First-principles data

crystal, symmetry, case, method, remark, result
zinc-blende GaAs, F-43m, "P on Ga's site, charge 0, atom: As with 3 Ga at 2.42 Å, 2.2 Å from the defect", PBEsol ΔSCF on r²SCAN geometries, "such values missed their lab check; metastable, as the same atoms form a lower defect; one k-point can split like atoms by about 0.3 eV", As 3d core-level shift relative to the perfect crystal -0.64 eV
Al2O3 on the As-terminated In0.5Ga0.5As(001) surface, -, "As atom (bonded to 1 Al at 2.44 Å, 1 As at 2.49 Å, 1 Ga at 2.59 Å and 1 In at 2.70 Å; 4.8 Å from the defect's centre; 1.1 Å into the In0.5Ga0.5As from the interface) at a regular As-As bond with added H (charge +1; 1.4 Å into the In0.5Ga0.5As from the interface) in a stack", r²SCAN ΔSCF on HSE06 geometries, atoms' shifts narrowly missed their lab check; one small model of the interface; the alloy is an ordered stand-in, As 3d core-level shift (CLS) from the mean binding energy inside the In0.5Ga0.5As in the absence of the defect 0.49 eV
CuAu-I ordered GaInAs2, No. 115, "gallium on the arsenic site, In and Ga in alternate (001) planes (the real alloy is mostly random), charge 0, atom: As with 2 Ga at 2.50 to 2.51 Å and 2 In at 2.68 to 2.74 Å, 3.9 Å from the defect", r²SCAN ΔSCF, such values missed their lab check; one k-point can split like atoms by about 0.3 eV, "As 3d core-level shift relative to the perfect crystal 0.11 eV; initial-state component of the arsenic 3d XPS chemical shift, referenced to the defect-free host 0.27 eV; final-state contribution to the As 3d core-level shift relative to the perfect crystal -0.16 eV"